First-principles data

electron-impact dissociative attachment of InFI gas forming InI and F⁻
functional: r²SCAN-D4//ωB97X-D3(BJ)
remark: not checked against measurements
thermodynamic energy threshold E_thr at 0 K: -0.22 eV

gas-phase electron-impact dissociative ionization MoCl₂(CO)₃ + e⁻ → Cl⁺ + MoCl(CO)₃ + 2e⁻
functional: B2GP-PLYP-D3(BJ)//ωB97X-D3(BJ)
remark: not checked against measurements; a ground state's spin is unsure
thermodynamic energy threshold E_thr at 0 K: 15.94 eV